Simulation summary

DFT (r2SCAN) predicts that an O atom (bonded to 2 In and 2 Zn; 3.35 Å from the defect) at interstitial H (charge -1; as a hydroxyl; nearest metals Ga at 2.4 Å, Ga at 2.4 Å, Zn at 2.6 Å, Zn at 3.1 Å and Zn at 3.1 Å) in glassy InGaZnO₄ (remark: such values missed their lab check; a learned potential made the glass; metals trap two of the electrons, and in HSE06 such forms are almost never as stable as charge +1; includes a lasting rearrangement of the glass) has a ¹⁷O C_Q of -3.68 MHz and a quadrupole asymmetry parameter η of 0.82.